[TM] tetragonal Sr₂Mg₅Si₃ (P4mm, No. 99), neutral v_{Si} center (site 2 of 3), supercell size: 30 atoms: DOS near EF (about ±0.4 eV) = 0.292 states/eV per atom
[DFT-LDA] cubic SrAg₅ (F4̄3m, No. 216): DOS near EF (about ±0.4 eV) = 0.421 states/eV per atom
[vdW-DF-C09] Ba2La2CuAgO8 (Amm2): theoretical VBM–CBM gap = 0.00 eV
[DFT (PBEsol)] cubic HfZrIrCo (F4̄3m, No. 216) (remark: not the ground state): net magnetic moment μ = 0.25 Bohr magnetons per atom
[r2SCAN meta-GGA] tetragonal Sc₂Rh₄ZnGa (P4/mmm, No. 123), neutral Rh_{Ga} center, supercell size: 32 atoms: average outward displacement of the defect's nearest neighbors = 0.025 Å, largest displacement magnitude among host-lattice atoms = 0.027 Å
[optB88-vdW] rutile-type ruthenium dioxide: DOS near EF (about ±0.4 eV) = 0.711 states/eV per atom
[DFT (PBEsol)] orthorhombic TaW₂B₄ (Immm, No. 71), (100) surface, 7.7 Å thick: work function Φ = 4.62 eV
[DFT (PBEsol)] Ga2SnTe (I-42d): theoretical HOMO-LUMO gap = 0.000 eV
[HSE06 hybrid DFT] BeZnS₂, film, in (112̄0) orientation,, slab thickness ca. 7 Å, Miller indices {110} in the underlying cubic lattice, Se substitution at the outermost S positions: E_vac − E_CBM = 2.80 eV
[r²SCAN+rVV10] PdCrO4 (I41md), (110) surface, 6.7 Å film: net magnetic moment μ = 0.11 Bohr magnetons per atom
[r2SCAN meta-GGA] cubic ScCu₅ (F4̄3m, No. 216): unit cell dimension a = 6.814 Å
[r²SCAN+rVV10] monoclinic TlAlF₄ (thallium tetrafluoroaluminate) (C2/c, No. 15), neutral v_{Al} center, vs. pure elements, 24 atoms/cell: formation energy = 12.51 eV